Computed values

Sc5Te4 (space group I4/m) was studied in derived from the RPA on formation and cohesion (on r2SCAN's orbitals), where its formation energy of a compound per Te atom by the RPA equals -2.38 eV.